r²SCAN predicts that a neutral Ta vacancy in MgTa2N4 (space group Cmcm) (Ta-rich) has a formation energy E<sub>f</sub> of 7.40 eV.
r2SCAN+rVV10 predicts that a neutral Te-site vacancy in In1 Na1 Te2 (space group I4/mcm, no. 140) (Te-rich) has a formation energy E<sub>f</sub> of 1.97 eV.
r²SCAN gives a neutral Ba-site vacancy in Ba1 Pt1 Sn1 (space group P2<sub>1</sub>3, no. 198) (Ba-rich) a formation energy E<sub>f</sub> of 3.40 eV.
r²SCAN predicts that a neutral O vacancy in Ti3O5 (space group Cmcm) (O-rich) has a formation energy E<sub>f</sub> of 5.65 eV.
r2SCAN+U predicts that a neutral O-site vacancy in O8 Ti3 Zr1 (space group Cmmm, no. 65) (O-rich) has a formation energy E<sub>f</sub> of 5.05 eV.
r²SCAN predicts that a neutral N vacancy in Ti3ON (space group R3c) (N-rich) has a formation energy E<sub>f</sub> of 3.51 eV.
r²SCAN gives a neutral La-site vacancy in In2 La1 Rh1 (space group Cmcm, no. 63) (La-rich) a formation energy E<sub>f</sub> of 2.71 eV.
r²SCAN gives a neutral N-site vacancy in Gd1 Hf2 N3 (space group P-3m1, no. 164) (N-rich) a formation energy E<sub>f</sub> of 3.94 eV.